Compound, Space group, Theory, Remark, Total magnetic moment per atom [Bohr magnetons per atom]
CrCo7As24, R-3, DFT-r2SCAN, the magnetic order is undecided, 0.00